Within r2SCANh, chalcopyrite ZnSiN2 is found to have a V/N of 10.2 Å³/atom. tetragonal Li5OCl3 (P4/mmm, No. 123) was studied in r2SCAN, where its shear modulus equals 28.9 GPa and its Young's modulus E equals 71 GPa. trigonal Li-Al compound Li8Al (P-3m1, No. 164) was studied in PBE, where its V/N equals 18.4 Å³/atom. SrPbGeO4 (P212121) was studied in r2SCAN, where its total magnetic moment per atom equals 0.00 Bohr magnetons per atom.